Simulation summary

## C5H8N2O5 (P-1)
r2SCAN results
r²SCAN energy gap without spin-orbit interaction: 4.79 eV

## tetragonal Li2 Ra1 S4 Si1 (I-42m)
r2SCAN results
r²SCAN energy gap without spin-orbit interaction: 3.25 eV